optB88-vdW run on ZnN₆ (space group C2) (remark: doubtful) finished: me* = 1.52 mₑ
DFT-r2SCAN run on LaAgTe2 (space group P-421m) finished: me* = 0.33 mₑ
DFT-PBEsol run on Ti4Pt4Pb3Si (space group Amm2) (remark: doubtful) finished: me* = 1.17 mₑ
DFT-HSE06 run on wolframite-type MgMoO₄ (space group P2/c) finished: me* = 1.68 mₑ
DFT-HSE06 run on LiCuIn₂Te₄ (space group I-42m) finished: me* = 0.12 mₑ
AM05 run on Zn5S2SeTe2 (space group R3m) finished: me* = 0.11 mₑ
DFT-HSE06 run on In₄GaAsP₄ (space group Imm2) finished: me* = 0.08 mₑ
DFT-r2SCAN run on CdIn₂SiO₆ (space group R3) finished: me* = 0.23 mₑ